Calculated properties

When cubic AlCoLa₂O₆ in Fm3̄m is calculated with r2SCAN+U, the average volume per atom is 10.9 A^3/atom.
We ran HSE06 hybrid DFT on NaB3P in P-3m1 and found that its ΔHf is -0.24 eV atom⁻¹.
When CoICl in I212121 is calculated with r2SCAN+U+rVV10, the mass density is 3.92 g/cm³ and the energy relative to competing phases is 50 meV/atom.
When monoclinic HgCs₂SiO₄ in C2 is calculated with r2SCAN+rVV10, the incompressibility is 59 GPa.